Q: What does HSE06-D3(BJ)//r2SCAN+rVV10 give for PCl3 adsorbed on a-SiO2 slab with 4.1 surface OH per nm² (1.45 nm² supercell) (remark: not checked against measurements; one patch of a glass that a learned potential made; the slab has a lower form)?
A: The molecular adsorption energy, E(surface + molecule) − E(surface) − E(molecule) is -0.75 eV.

Q: What does r2SCAN+rVV10 give for isopropoxodimethylaluminium adsorbed on a full inhibitor layer of acetic acid (bound by AcOH + OH* → C2H3O2* + H2O; 5.4 per nm²), less one molecule per cell, on a-Al2O3 slab with 7.2 surface OH per nm² (1.11 nm² supercell) (remark: not checked against measurements; one patch of a glass that a learned potential made; the reference layer relaxed to a lower form; the slab has a lower form)?
A: The molecular adsorption energy, E(surface + molecule) − E(surface) − E(molecule) is -1.69 eV.

Task: estimate the rev-vdW-DF2//r2SCAN+rVV10 result for TiCl4 adsorbed on a full inhibitor layer of acetylacetone (enol) (bound by Hacac + NH2* → C5H7O2* + NH3; 3.4 per nm²), less one molecule per cell, on amorphous Si3N4 with 4.3 NH2 and 4.3 NH per nm² (1.16 nm² cell) (remark: not checked against measurements; one patch of a glass that a learned potential made; the slab has a lower form).
Answer: molecular adsorption energy, E(surface + molecule) − E(surface) − E(molecule) -0.94 eV

Q: What does optB88-vdW//r2SCAN+rVV10 give for tetrakis(dimethylamido)hafnium adsorbed on a full inhibitor layer of 1,2-ethanedithiol (bound by ethanedithiol → C2H4* + 2 S* + H2; 2.0 per nm²), less one molecule per cell, on clean (110) facet of W (1.48 nm² supercell) (remark: not checked against measurements)?
A: The molecular adsorption energy, E(surface + molecule) − E(surface) − E(molecule) is -1.45 eV.

Q: What does optB88-vdW//r2SCAN+rVV10 give for bis(ethylcyclopentadienyl)ruthenium adsorbed on a full inhibitor layer of diethyl sulfide (bound by Et2S → C2H5S* + C2H5*; 2.5 per nm²) on clean (0001) facet of Ru (1.57 nm² supercell) (remark: not checked against measurements)?
A: The molecular adsorption energy, E(surface + molecule) − E(surface) − E(molecule) is -1.02 eV.

Q: What does rev-vdW-DF2//r2SCAN+rVV10 give for phenol adsorbed on clean (111) facet of Cu (0.88 nm² supercell) (remark: this method missed its lab check on desorption)?
A: The molecular adsorption energy, E(surface + molecule) − E(surface) − E(molecule) is -0.66 eV.

Task: estimate the HSE06-D3(BJ)//r2SCAN+rVV10 result for (cyclopentadienyl)tris(dimethylamido)hafnium adsorbed on a full inhibitor layer of isopropanol (bound by iPrOH + OH* → C3H7O* + H2O; 5.0 per nm²) on amorphous HfO2 with 6.7 OH per nm² (1.19 nm² cell) (remark: not checked against measurements; one patch of a glass that a learned potential made).
Answer: molecular adsorption energy, E(surface + molecule) − E(surface) − E(molecule) -0.81 eV

Q: What does r2SCAN+rVV10 give for Mo(C6H6)2 adsorbed on clean TiN(100) surface (1.16 nm² supercell) (remark: not checked against measurements; a structure isn't fully relaxed)?
A: The molecular adsorption energy, E(surface + molecule) − E(surface) − E(molecule) is -0.91 eV.